First-principles data

Within r2SCAN, LaY2Ru [#62] is found to have a mean Bader basin volume (La) of 29.1 Å³, a mean Bader basin volume (Y) of 23.7 Å³ and a mean Bader basin volume (Ru) of 37.0 Å³. K2BaAcF8 [#119] was studied in r2SCAN, where its mean Bader basin volume (K) equals 19.0 Å³, its mean Bader basin volume (Ba) equals 24.0 Å³, its mean Bader basin volume (Ac) equals 21.2 Å³ and its mean Bader basin volume (F) equals 16.9 Å³. Within r2SCAN, Ca2Au4Zn3In [#115] is found to have a mean Bader basin volume (Ca) of 14.7 Å³, a mean Bader basin volume (Au) of 27.4 Å³, a mean Bader basin volume (Zn) of 16.0 Å³ and a mean Bader basin volume (In) of 21.1 Å³. Y3Ga5Al6 [#59] was studied in r2SCAN, where its mean Bader basin volume (Y) equals 16.5 Å³, its mean Bader basin volume (Ga) equals 26.1 Å³ and its mean Bader basin volume (Al) equals 14.0 Å³. InTiPSe5 [#12] was studied in r2SCAN+rVV10, where its mean Bader basin volume (In) equals 31.4 Å³, its mean Bader basin volume (Ti) equals 9.8 Å³, its mean Bader basin volume (P) equals 14.8 Å³ and its mean Bader basin volume (Se) equals 31.9 Å³. Within r2SCAN+rVV10, C14H10CuN4O6S2 [P-1] is found to have a mean Bader basin volume (Cu) of 10.2 Å³, a mean Bader basin volume (C) of 9.4 Å³, a mean Bader basin volume (O) of 16.1 Å³, a mean Bader basin volume (N) of 13.7 Å³, a mean Bader basin volume (H) of 4.8 Å³ and a mean Bader basin volume (S) of 21.9 Å³. K3CaV2O8 [#12] was studied in r2SCAN, where its mean Bader basin volume (K) equals 19.4 Å³, its mean Bader basin volume (Ca) equals 11.7 Å³, its mean Bader basin volume (V) equals 7.5 Å³ and its mean Bader basin volume (O) equals 17.4 Å³. BiCm3Ru4O14 [#5] was studied in r2SCAN, where its mean Bader basin volume (Bi) equals 16.6 Å³, its mean Bader basin volume (Cm) equals 16.4 Å³, its mean Bader basin volume (Ru) equals 11.2 Å³ and its mean Bader basin volume (O) equals 11.9 Å³. Sc3Fe7B2 [#166] was studied in r2SCAN, where its mean Bader basin volume (Sc) equals 10.9 Å³, its mean Bader basin volume (Fe) equals 14.3 Å³ and its mean Bader basin volume (B) equals 9.8 Å³. Within r2SCAN+rVV10, NpIClF [#160] is found to have a mean Bader basin volume (Np) of 19.8 Å³, a mean Bader basin volume (I) of 43.9 Å³, a mean Bader basin volume (Cl) of 30.8 Å³ and a mean Bader basin volume (F) of 11.5 Å³. Within r2SCAN+U+rVV10, Cu2PuCl8 [#2] is found to have a mean Bader basin volume (Cu) of 11.1 Å³, a mean Bader basin volume (Pu) of 17.9 Å³ and a mean Bader basin volume (Cl) of 28.9 Å³. Within r2SCAN, Sr3Cu2O6 [#139] is found to have a mean Bader basin volume (Sr) of 15.9 Å³, a mean Bader basin volume (Cu) of 9.2 Å³ and a mean Bader basin volume (O) of 13.4 Å³.